Computed values

1. glassy GeSe, reaction Ge-Se + HCl → Ge-Cl + H-Se of one molecule with one Ge-Se bond, at a typical bond of length 2.4 Å, where the Ge under attack has 2 Se and 2 Ge neighbors and the departing Se has 2 Ge, at 96° to the bond: PBE0-D3(BJ) on r2SCAN+rVV10 geometries (remark: barely checked against measurements; a learned potential made the glass; other bonds change too; probably about 0.2 eV too low, to judge by coupled cluster on molecules; the highest of 2 saddles; the attacked bond doesn't fully break) reaction barrier measured from the free molecule and the empty glass 1.41 eV, activation energy relative to the molecule's lowest-energy state next to the bond 1.44 eV
2. H-elimination step SiH₃OCH(CH₂N(CH₃)₂)(CH₃)(ad) → SiH₂OCH(CH₂N(CH₃)₂)(CH₃)(ad) + H(ad) on Ni(111): rev-vdW-DF2 (remark: not checked against measurements) energy of reaction with all species adsorbed separately -2.04 eV
3. unsaturated As bond with As, Ga and In back-bonds, one each, near the interface of Al₂O₃ on As-terminated In₀.₅Ga₀.₅As(001), 1.3 Å into the In0.5Ga0.5As from interface 1, the upper As-terminated (001) face of In0.5Ga0.5As against Al2O3, total charge 0, reaction: As-H → bare As + H on a nearby anion: r2SCAN + transition-state theory with a kT/h prefactor (remark: one path at one site in one model; not checked against measurements) log10 kf (kf in s⁻¹, ZPE-corrected) at 125 °C -8.9, log10 kf (kf in s⁻¹, ZPE-corrected) at 400 °C 0.2
4. Mg diffusion along the Σ3 (112)[1-10] symmetric tilt grain boundary in bcc Mo: DFT (PBEsol) (remark: the same calculation in r2SCAN missed its lab check) energy barrier for migration along [11̄0] of the pair formed by Mg on a Mo site and a Mo vacancy 1.42 eV, energy barrier for migration along [111̄] of the pair formed by Mg on a Mo site and a Mo vacancy 1.21 eV
5. bare Pt(111), ordered monolayer of the sulfonic acid C10H5F17O3S (R-SO3H → RSO3* + ½ H2, R = 1H,1H,2H,2H-perfluorodecyl): rev-vdW-DF2 (remark: not checked against measurements; a small difference, which magnifies errors) ΔE per added molecule (2.50 → 3.00 molecules/nm², ΔE < 0 favorable) -1.2 eV
6. SiH3SiHSiH3 adsorbed on Si-terminated IrSi(011) (axes b < a < c) precovered with 2.5 CH2CHCH2 per nm², simulation cell of 1.57 nm² in the surface plane: RPBE//rev-vdW-DF2 (remark: the same calculation in rev-vdW-DF2 missed its lab check on clean surfaces; the layer rearranges into a higher form than its reference, and a lower one may exist; an adsorbate has partly split; an adsorbed state may be short-lived) ΔE_ads relative to the clean surface (positive = weaker adsorption) 1.28 eV
7. amorphous In-Ga-O with In:Ga = 1:2, Ga atom (bonded to 4 O at 1.80 to 1.93 Å), quenched structure 8, no defects: r2SCAN with semicore states (remark: such values missed their lab check; a learned potential made the glass) C_Q (e²qQ/h) of ⁷¹Ga 24.2 MHz
8. MgO, Ti-for-Mg substitution paired with a B-for-Mg substitution, charge 0, spin 3/2, about C1 symmetry, nucleus: O with 1 B at 1.51 Å, 4 Mg at 2.03 to 2.43 Å and 1 Ti at 2.26 Å, 2.26 Å from the atom with the most spin: r2SCAN on HSE06 geometries (remark: a state with opposed spins is lower; the ground state is unsure; in a test radical the isotropic part was over 25% off the all-electron value) ¹⁷O Fermi contact term -26.9 MHz, anisotropic ¹⁷O hyperfine coupling constant b (A∥ = a + 2b) -2.20 MHz
9. the aqueous cleavage of the Si-C bond of SiF3-CH2CH2SiH3 (a cluster model of SiC or SiCO) by OH⁻, 3 further explicit waters, etchant at 1 mol/L, associative path: LC-ωPBE-D3(BJ)/SMD//B3LYP-D4 (remark: this method missed its lab check) Δ‡G at 25 °C (greatest increase from the reactants or any preceding local minimum) 143.1 kJ/mol, log10 of the per-bond transition state theory rate in s⁻¹ at 25 °C in 1 M etchant -12.3
10. single Ta adatom on suspended single-layer 1H-MoS₂ containing one S vacancy in its upper face, at 2% biaxial tension: rev-vdW-DF2 on r2SCAN+rVV10 geometries (remark: not checked against measurements; from below, a trap on the path costs more to leave; leaving the opening costs more) top-to-bottom penetration barrier (Eb) from the as-landed adsorbed state 2.88 eV, bottom-to-top penetration barrier (Eb) from the as-landed adsorbed state 1.52 eV
11. bixbyite Y₂O₃, Fe-for-Y substitution, charge +1, spin 2, on the Y site with 6 O at a mean 2.28 Å, about Ci symmetry, nucleus: Y with 6 O at 2.25 to 2.43 Å, 3.48 Å from the atom with the most spin, mean of 2 alike: r2SCAN on HSE06 geometries (remark: hardly checked against measurements for such a metal; the isotropic part lacks core polarization) ⁸⁹Y isotropic hyperfine coupling constant -1.14 MHz, ⁸⁹Y uniaxial hyperfine constant (A∥ − a_iso)/2 -0.19 MHz
12. HfO2 (space group Pca21), Al on Hf's site next to Si on Hf's site, charge 0, spin 1/2, about C1 symmetry, nucleus: O with 1 Al at 1.95 Å and 2 Hf at 2.25 to 2.41 Å, with the most spin: HSE06 hybrid DFT (remark: a lower, rearranged state exists; the electron may be partly the host's own) oxygen-17 hyperfine interaction tensor eigenvalue closest to zero 67.3 MHz, principal component of A(¹⁷O) with the second-largest magnitude 67.6 MHz, oxygen-17 hyperfine interaction tensor eigenvalue farthest from zero -288 MHz, core spin-polarisation contribution to A_iso(¹⁷O) 102 MHz
13. amorphous Ga-Zn-O with Ga:Zn = 5:1, Ga atom (neighbours O at 1.81, 1.84 and 1.86 Å; nearest metal Ga at 2.73 Å; 1.86 Å from the defect) with the most spin in its sphere at an O vacancy with one H 2.2 Å away (charge 0; as H on metal; the missing O was bonded to 2 Ga and 1 Zn; the metals nearest to the vacant site are Ga at 1.8 Å, Ga at 2.0 Å, Zn at 2.4 Å, Ga at 3.1 Å and Ga at 3.1 Å): HSE06 on r2SCAN geometries (remark: a learned potential made the glass; this form is never the stable one in HSE06) local s spin magnetization inside the PAW sphere 0.053 electrons, p component of the local spin magnetization in the PAW sphere 0.094 electrons, d spin density integrated over the atom's PAW sphere 0.019 electrons
14. reaction Ir(CH₂CHCH₂)₃* + H* → Ir(CH₂CHCH₂)₂* + CH₃CHCH₂* on the Ir(100) surface: rev-vdW-DF2 (remark: this method puts whole depositions too far uphill) energy of reaction with all species adsorbed separately -3.60 eV
15. amorphous InGaZnO₄ with a surface OH density of 6.9 nm⁻², band of the O-H stretch of OH bonded to Ga (one mode per cell) at the reacting site after the step O-SiH2(NHtBu)* + H2O → O-SiH2(OH)* + tBuNH2 (earlier: SiH2(NHtBu)2 binds at O-H and loses NHtBu as tBuNH2), lateral cell size 1.2 nm²: DFT (PBEsol) (remark: not checked against measurements; one small patch, and a learned potential made the glass; the product may have lower forms) IR intensity per cell with the field normal to the surface 3.0 km/mol
16. bilayer of a-Al₂O₃ on top of a-In₃GaZn₂O₈, Al atom (bonded to 1 H at 1.67 Å and 3 O at 1.73 to 1.77 Å; bonded to the added H; 0.4 Å into the amorphous Al2O3 from the interface) at an O vacancy with added H (charge +1; 0.8 Å into the amorphous In3GaZn2O8 from the interface) in a stack: HSE06 hybrid DFT (remark: one small model of the interface) ground-state IAO charge of Al 1.22 e